Simulation summary

diamond-cubic germanium, interstitial Co (Co_i), at the measured lattice, charge +1, spin 1, about Td symmetry, nucleus: Ge with 4 Ge at 2.44 to 2.45 Å, 4.98 Å from the atom with the most spin, mean of 4 alike; DD-PBE0 on HSE06 geometries (remark: the isotropic part lacks core polarization); isotropic hyperfine coupling A_iso of the ⁷³Ge nucleus: 1.36 MHz; ⁷³Ge axial hyperfine parameter b (defined by A∥ = a + 2b): 0.00 MHz
rutile GeO2 (P42/mnm), vacancy of O next to a vacancy of O, charge +1, spin 1/2, about C2h symmetry, nucleus: Ge with 4 O at 1.86 to 1.97 Å, with the most spin, mean of 2 alike; PBEsol on HSE06 geometries (remark: the isotropic part lacks core polarization); isotropic hyperfine coupling A_iso of the ⁷³Ge nucleus: -519 MHz; ⁷³Ge axial hyperfine parameter b (defined by A∥ = a + 2b): -5.63 MHz
zinc-blende SiGe, Si-site Nb (NbSi), an ordered alloy, charge 0, spin 1/2, about D2d symmetry, nucleus: Ge with 3 Si at 2.39 to 2.40 Å and 1 Nb at 2.54 Å, 2.54 Å from the atom with the most spin, mean of 4 alike; DD-PBE0 on HSE06 geometries (remark: the isotropic part lacks core polarization); isotropic hyperfine coupling A_iso of the ⁷³Ge nucleus: 13.0 MHz; ⁷³Ge axial hyperfine parameter b (defined by A∥ = a + 2b): 0.64 MHz
alpha-alumina (R-3c, #167), Ge–Ge defect pair (GeAl–GeAl), charge +1, spin 1/2, about C3 symmetry, nucleus: Ge with 6 O at 1.87 to 1.94 Å, part of the defect, 2.84 Å from the atom with the most spin; r2SCAN on HSE06 geometries (remark: this charge is never the stable one; the isotropic part lacks core polarization); isotropic hyperfine coupling A_iso of the ⁷³Ge nucleus: 0.38 MHz; ⁷³Ge axial hyperfine parameter b (defined by A∥ = a + 2b): -0.12 MHz
hexagonal lanthanum oxide, Ge–Ge defect pair (GeLa–GeLa), charge -1, spin 1/2, about C1 symmetry, nucleus: Ge with 3 O at 1.78 to 1.82 Å, part of the defect and with the most spin; PBEsol on HSE06 geometries (remark: this charge is never the stable one; the isotropic part lacks core polarization); isotropic hyperfine coupling A_iso of the ⁷³Ge nucleus: -483 MHz; ⁷³Ge axial hyperfine parameter b (defined by A∥ = a + 2b): -16.3 MHz
alpha-quartz SiO2 (P3221), Ge on Si's site next to interstitial Na, charge 0, spin 1/2, about C1 symmetry, nucleus: Ge with 4 O at 1.82 to 1.91 Å, part of the defect and with the most spin; PBEsol on HSE06 geometries (remark: this charge is never the stable one; the isotropic part lacks core polarization); isotropic hyperfine coupling A_iso of the ⁷³Ge nucleus: -730 MHz; ⁷³Ge axial hyperfine parameter b (defined by A∥ = a + 2b): -11.7 MHz
wurtzite aluminum nitride (P6_3mc, #186), Ge–Ge defect pair (GeAl–GeAl), charge -1, spin 1/2, about Cs symmetry, nucleus: Ge with 4 N at 1.88 to 2.01 Å, part of the defect and with the most spin; HSE (remark: this charge is never the stable one; the isotropic part lacks core polarization); isotropic hyperfine coupling A_iso of the ⁷³Ge nucleus: -615 MHz; ⁷³Ge axial hyperfine parameter b (defined by A∥ = a + 2b): -9.03 MHz
cubic diamond (carbon), Ge–B defect pair (GeC–BC), charge 0, spin 1/2, about C3v symmetry, nucleus: Ge with 3 C at 1.78 Å and 1 B at 1.86 Å, part of the defect, 1.86 Å from the atom with the most spin; PBEsol on HSE06 geometries (remark: the isotropic part lacks core polarization); isotropic hyperfine coupling A_iso of the ⁷³Ge nucleus: -44.1 MHz; ⁷³Ge axial hyperfine parameter b (defined by A∥ = a + 2b): -20.0 MHz